First-principles data

Q: What does HSE06 give for the Cd_Ga–Hᵢ center in 3C-GaP (in its lowest form at each charge) (remark: not checked against measurements)?
A: The lowest eigenvalue of the elastic dipole tensor in charge state 0 (positive for lattice expansion) is 9.5 eV, the middle principal value of the elastic dipole tensor P_ij at q = 0 (positive = expands the crystal) is 9.5 eV and the largest eigenvalue of the defect force-dipole tensor at charge 0 (positive when the defect expands the lattice) is 10.4 eV.

Task: estimate the DD-r2SCAN result for C on N's site next to a vacancy of N in Si2N2O (space group Cmc21) (in the lowest form on its migration path) (remark: a rival form or path lies close; not checked against measurements).
Answer: lowest eigenvalue of the elastic dipole tensor in charge state 0 (positive for lattice expansion) -6.1 eV, middle principal value of the elastic dipole tensor P_ij at q = 0 (positive = expands the crystal) 1.3 eV and largest eigenvalue of the defect force-dipole tensor at charge 0 (positive when the defect expands the lattice) 9.0 eV